ilmenite sodium antimonate
functional: diffusion Monte Carlo on cohesion (with LDA's fixed nodes, against r2SCAN)
ΔE_coh (DMC − DFT): 0.07 eV atom⁻¹

rhombohedral Zr₃Co₈Cu [R3m]
functional: r2SCAN meta-GGA
atomic volume: 13.4 Å^3/atom